{"compound": "Mg2FePtO6", "space_group": "R3", "system": "for T = 300 K", "method": "r2SCAN+U", "third- to second-order force ratio F3/F2 in percent at classical thermal displacements": 15, "% of heat-carrying phonon scattering from 4ph processes": 4, "percentage of lattice thermal conductivity from wave-like tunnelling": 3}
{"compound": "BeCdSn2As4", "space_group": "I-42m", "method": "r2SCAN + SOC", "remark": "The undoped crystal's own electrons and holes change the coefficient by 10 μV/K or more up to 10¹⁹ per cm³ at 600 K and up to 10²⁰ at 900 K, and the second set's often at heavier doping and lower temperature too. Those values, of which some even have their sign reversed, hang on the gap, and on giving electrons and holes the same relaxation time. r2SCAN usually makes a gap too narrow. HSE06 gives these bands a gap of 0.60 eV", "intrinsic carrier density at 300 K [cm^-3]": 3.2e+16, "intrinsic carrier density at 600 K [cm^-3]": 1.4e+18, "intrinsic carrier density at 900 K [cm^-3]": 6.9e+18}
{"compound": "CeZnPO", "space_group": "R-3m", "method": "r²SCAN", "magnetization M [μB per atom]": 0.00}
{"compound": "BaSrNF", "space_group": "R3m", "system": "holes", "method": "r2SCAN + SOC", "remark": "The holes are so heavy that they may hop rather than move in bands, which the calculation assumes", "Seebeck coefficient (1e+18 cm⁻³ doping, 600 K) [μV K⁻¹]": 904, "Seebeck coefficient (1e+19 cm⁻³ doping, 600 K) [μV K⁻¹]": 706, "Seebeck coefficient (1e+20 cm⁻³ doping, 600 K) [μV K⁻¹]": 507, "Seebeck coefficient (1e+21 cm⁻³ doping, 600 K) [μV K⁻¹]": 309}
{"compound": "Ba2ScGaS5", "space_group": "Cmc21", "method": "r2SCAN and r2SCAN+rVV10", "highest polar LO phonon frequency [cm⁻¹]": 397}
{"compound": "SnGe3Se4", "space_group": "Pm", "method": "r²SCAN", "RI for light linearly polarised in the direction θ = 53° (from z), φ = 180° (from x)": 3.573, "RI for light linearly polarised in the direction θ = 37° (from z), φ = 0° (from x)": 3.670, "refractive index for polarisation parallel to the b-axis": 3.788}
{"compound": "Ca2Pt3O8", "space_group": "R-3m", "system": "at 600 K", "method": "r²SCAN", "frequency below which phonons contribute 50% of κL in 100 nm grains [cm⁻¹]": 86, "frequency below which phonons contribute 90% of κL in 100 nm grains [cm⁻¹]": 220}
{"compound": "Ag3AuS2", "space_group": "I4132", "method": "r²SCAN", "energy above the hull (EAH) [meV per atom]": 6, "cohesion energy [eV atom⁻¹]": 3.12, "density [g/cm3]": 8.32, "SOC-corrected formation energy [eV atom⁻¹]": -0.125, "experiment": "Ag3AuS2 (uytenbogaardtite, R-3c): density = 8.3 g/cm³"}
{"compound": "Ba4HfO6", "space_group": "R-3c", "system": "O 1s core level", "method": "HSE", "core-electron binding energy (CEBE) measured from the VB top [eV]": 526.03}
{"compound": "Zn3MnS4", "space_group": "P3m1", "method": "r2SCAN and HSE06", "clamped-ion dielectric permittivity ε(∞)": 5.12, "lattice contribution to the static dielectric constant": 2.95, "refractive index": 2.26, "optical anisotropy Δn": 0.012, "reflectance R (hν < Eg)": 0.150, "electronic polarisability [Å³ per formula unit]": 22.1}
{"compound": "strontium lutetium oxide", "space_group": "Cmcm", "system": "for T = 600 K", "method": "r²SCAN", "lattice thermal conductivity κL of an individual 100 nm crystallite along the a axis [W/m·K]": 5.0, "intragrain lattice thermal conductivity along b for a grain size of 100 nm [W/m·K]": 2.8, "lattice thermal conductivity κL of an individual 100 nm crystallite along the c axis [W/m·K]": 2.4}
{"compound": "CaMg2Sb2", "space_group": "P-3m1", "method": "r2SCAN+rVV10", "specific heat capacity at constant volume cV (T = 298 K) [kJ/(kg K)]": 0.355}
{"compound": "MnP-type palladium monogermanide", "space_group": "Pnma", "method": "r²SCAN", "average on-site force constant of Pd [N/m]": 118, "average on-site force constant of Ge [N/m]": 124}
{"compound": "Sr3MgIr2O9", "space_group": "P-3m1", "method": "r²SCAN", "heat of formation [eV atom⁻¹]": -2.15}
{"compound": "SrAu2SnS4", "space_group": "I222", "method": "HSE06 + SOC", "a-axis electrical conductivity per relaxation time σ/τ of the undoped material at 900 K [×10¹⁸ per Ω m s]": 0.00032, "undoped conductivity σ along lattice vector b divided by scattering time τ at 900 K [×10¹⁸ per Ω m s]": 0.00035, "c-axis electrical conductivity per relaxation time σ/τ of the undoped material at 900 K [×10¹⁸ per Ω m s]": 0.00038}
{"compound": "9R-barium manganite", "method": "r2SCAN+U", "specific heat capacity at 300 K [kJ/(kg K)]": 0.414}
{"compound": "NO3Br", "space_group": "P212121", "system": "electrons", "method": "HSE06 + SOC", "Seebeck coefficient (1e+18 cm⁻³ doping, 600 K) [μV K⁻¹]": -736, "Seebeck coefficient (1e+19 cm⁻³ doping, 600 K) [μV K⁻¹]": -538, "Seebeck coefficient (1e+20 cm⁻³ doping, 600 K) [μV K⁻¹]": -342, "Seebeck coefficient (1e+21 cm⁻³ doping, 600 K) [μV K⁻¹]": -159}
{"compound": "La2ZnRhO6", "space_group": "P21/c", "method": "PBEsol+U", "remark": "without LO-TO splitting", "ω_max(Γ) [cm⁻¹]": 635}
{"compound": "BiSb3S6", "space_group": "P21/m", "system": "electrons", "method": "HSE06 + SOC", "Seebeck coefficient (1e+18 cm⁻³ doping, 900 K) [μV K⁻¹]": -569, "Seebeck coefficient (1e+19 cm⁻³ doping, 900 K) [μV K⁻¹]": -374, "Seebeck coefficient (1e+20 cm⁻³ doping, 900 K) [μV K⁻¹]": -188, "Seebeck coefficient (1e+21 cm⁻³ doping, 900 K) [μV K⁻¹]": -55}
{"compound": "CsAgO", "space_group": "I4/mmm", "system": "for T = 300 K", "method": "r2SCAN+rVV10", "κph [W/m·K]": 1.5, "isotopically pure lattice thermal conductivity [W/m·K]": 1.5, "lattice thermal conductivity at a crystallite size of 100 nm [W/m·K]": 1.2, "lattice heat diffusivity [mm²/s]": 1.0, "volumetric heat capacity at constant volume [MJ/(m³ K)]": 1.43, "mode-heat-capacity-weighted average anharmonic linewidth as a percentage of frequency": 3.5}
{"compound": "BaAl2Se4", "space_group": "Cccm", "system": "holes", "method": "r2SCAN + SOC", "Seebeck coefficient (1e+18 cm⁻³ doping, 900 K) [μV K⁻¹]": 721, "Seebeck coefficient (1e+19 cm⁻³ doping, 900 K) [μV K⁻¹]": 522, "Seebeck coefficient (1e+20 cm⁻³ doping, 900 K) [μV K⁻¹]": 326, "Seebeck coefficient (1e+21 cm⁻³ doping, 900 K) [μV K⁻¹]": 142}
{"compound": "Hf2Pd2InBi", "space_group": "I-42d", "method": "HSE06 + SOC", "intrinsic carrier density at 300 K [cm^-3]": 4.4e+15, "intrinsic carrier density at 600 K [cm^-3]": 1.3e+18, "intrinsic carrier density at 900 K [cm^-3]": 1.1e+19}
{"compound": "K2LiInAs2", "space_group": "Cmce", "method": "r2SCAN+rVV10", "single-axis rms displacement u_rms (K, 0 K) [Å]": 0.064, "single-axis rms displacement u_rms (Li, 0 K) [Å]": 0.095, "single-axis rms displacement u_rms (In, 0 K) [Å]": 0.040, "single-axis rms displacement u_rms (As, 0 K) [Å]": 0.045}
{"compound": "Ca4(CN2)N2", "space_group": "Pnma", "method": "r²SCAN", "specific heat capacity at constant volume cV (T = 298 K) [kJ/(kg K)]": 0.763}
{"compound": "NaLa(CO3)2", "space_group": "Pmc21", "method": "HSE", "clamped-ion dielectric permittivity ε(∞)": 2.79, "refractive index": 1.67, "optical anisotropy Δn": 0.127, "reflectance R (hν < Eg)": 0.063, "electronic polarisability [Å³ per formula unit]": 10.7}
{"compound": "silicon triboride", "space_group": "Imma", "method": "r²SCAN", "elastic compliance S11 at 0 K [1/TPa]": 3.47, "elastic compliance S22 at 0 K [1/TPa]": 2.72, "elastic compliance S33 at 0 K [1/TPa]": 2.87, "elastic compliance S12 at 0 K [1/TPa]": -0.35, "elastic compliance S13 at 0 K [1/TPa]": -0.55, "elastic compliance S23 at 0 K [1/TPa]": -0.46}
{"compound": "Mo2Sb2O11", "space_group": "R-3m", "method": "r2SCAN and r2SCAN+rVV10", "remark": "has imaginary modes", "clamped-ion dielectric permittivity ε(∞)": 3.59, "refractive index": 1.90, "optical anisotropy Δn": 0.100, "reflectance R (hν < Eg)": 0.096, "electronic polarisability [Å³ per formula unit]": 24.9, "highest polar LO phonon frequency [cm⁻¹]": 1031}
{"compound": "CuCrO2", "space_group": "R-3m", "method": "r2SCAN+U", "specific heat capacity at constant volume cV (T = 298 K) [kJ/(kg K)]": 0.501}
{"compound": "MgCd2ZnO4", "space_group": "Imma", "system": "holes", "method": "HSE06 + SOC", "Seebeck coefficient (1e+18 cm⁻³ doping, 900 K) [μV K⁻¹]": 826, "Seebeck coefficient (1e+19 cm⁻³ doping, 900 K) [μV K⁻¹]": 628, "Seebeck coefficient (1e+20 cm⁻³ doping, 900 K) [μV K⁻¹]": 430, "Seebeck coefficient (1e+21 cm⁻³ doping, 900 K) [μV K⁻¹]": 234}
{"compound": "MgAlF5·2H2O", "space_group": "Imma", "method": "r²SCAN", "single-axis rms displacement u_rms (Mg, 298 K) [Å]": 0.085, "single-axis rms displacement u_rms (Al, 298 K) [Å]": 0.071, "single-axis rms displacement u_rms (O, 298 K) [Å]": 0.129, "single-axis rms displacement u_rms (H, 298 K) [Å]": 0.188, "single-axis rms displacement u_rms (F, 298 K) [Å]": 0.100}
{"compound": "WMo3", "space_group": "R-3m", "method": "r²SCAN", "average on-site force constant of W [N/m]": 259, "average on-site force constant of Mo [N/m]": 237}
{"compound": "Ca5SnTe6", "space_group": "C2/m", "method": "r2SCAN+rVV10", "single-axis rms displacement u_rms (Ca, 0 K) [Å]": 0.055, "single-axis rms displacement u_rms (Sn, 0 K) [Å]": 0.046, "single-axis rms displacement u_rms (Te, 0 K) [Å]": 0.041}